Calculated properties

compound, case, functional, remark, "Eb (positive if bound) vs. interstitial F 4.7 Å into amorphous HfO2, EF at the valence band maximum of amorphous HfO2 [eV]", "fluorine binding energy with respect to interstitial F 4.7 Å into amorphous HfO2 (positive = bound), Fermi level in the middle of the amorphous HfO2 band gap [eV]"
V_O with added F near the a-HfO2/a-SiO2 interface, 2.7 Å from interface 1 on the amorphous HfO2 side, HSE, one site in one model; includes a wider rearrangement of the stack; a lower structure may be missing; not checked against measurements, 1.65, 1.65